Computed values

formula  space group  system  functional  remark  theoretical band gap [eV]
BaNi2PAs  P4mm, No. 99  ferromagnetic order  rVV10  -  0.00
In2AlAs3  P3m1, No. 156  uniaxial strain ∥ [1-100]: -2%  GGA-PBEsol  doubtful: the gap is so narrow that the bands may be crossed or inverted  0.13